DFT results

DFT-LDA run on In2GaN3 (Imm2) finished: cell volume per atom = 13.7 A^3/atom
DFT (PBEsol) run on Cs2CdO2 (I4/mmm) finished: cell volume per atom = 27.3 A^3/atom
r2SCAN+SOC run on Y2BiSbS6 (Pm) finished: cell volume per atom = 23.8 A^3/atom
vdW-DF-C09 run on K2Mg2PSb (P4mm) finished: cell volume per atom = 27.8 A^3/atom